crystal, space group, theory, remark, result
Pd2SiGeS6, "Cm, No. 8", optB88-vdW, -, V/N 21.4 Å³/atom
Sr2Ag2PSb, Amm2, HSE12s, doubtful, calculated VBM–CBM gap 0.26 eV